Computed values

Crystal; Symmetry; Method; Result
rhombohedral CrBiTe₂; R3̄m; r2SCAN+rVV10; volume per atom 29.4 Å³/atom
monoclinic NiCoAs₄; P2/m; DFT (r2SCAN); average interband ε₂ between 800 and 2500 nm 16
Mg30MnVO32; P4/mmm; r2SCAN+U; "average QTAIM atomic volume of Mg 4.5 Å³; average QTAIM atomic volume of Mn 9.0 Å³; average QTAIM atomic volume of V 9.4 Å³; average QTAIM atomic volume of O 14.0 Å³"
monoclinic VPuF₆; C2/m; r2SCAN+U; ΔE_f -3.62 eV per atom